Computed values

## a free-standing (101) film of 5 cation layers cut from tetragonal (P42/nmc) ZrO2, indexed on a 3.6 × 3.6 × 5.2 Å cell, with 3 NH3 taken up on each face per 45 Å² cell
r2SCAN+rVV10 results
remark: not checked against measurements
surface excess stress parallel to the cell edge of length 7.19 Å (positive values indicate tension): 0.13 N/m
shear surface stress abs(f_12) (axis 1 along the 7.19 Å lattice vector): 1.25 N/m